First-principles data

- Sc4Te4Se (space group #12), P(Te) (5-fold site), substituted fraction x = 1/12: DFT-PBEsol substitution energy -0.17 eV
- α-P3N5 (space group #15), As(N) (site 2 of 3), substituted fraction x = 1/20: r²SCAN+D3(BJ)-ATM substitution energy 3.54 eV
- Mg5P8 (space group #12), Sc(Mg) (site 3 of 3), substituted fraction x = 1/10: DFT (LDA) (remark: doubtful: it includes the strain energy of another functional's geometry) substitution energy -1.29 eV
- Zn2Cu5Au (space group #55), Pt(Au), substituted fraction x = 1/4: mBEEF (remark: doubtful: it includes the strain energy of another functional's geometry) substitution energy -0.63 eV
- Ga2Pt2Ba (space group #139), La(Ba), substituted fraction x = 1/5: DFT-PBEsol substitution energy -0.69 eV
- Bi3Ba5 (space group #193), La(Ba) (14-fold site), substituted fraction x = 1/20: hybrid DFT (HSE06) (remark: doubtful: it includes the strain energy of another functional's geometry) substitution energy 0.66 eV
- gamma-CuTi-type AgTi, W(Ti), substituted fraction x = 1/16: SCAN (remark: doubtful: it includes the strain energy of another functional's geometry) substitution energy 1.33 eV
- Ga4In3P5As2 (space group #160), Si(Ga) (site 3 of 4), substituted fraction x = 1/12: DFT (LDA) (remark: doubtful: it includes the strain energy of another functional's geometry) substitution energy 1.18 eV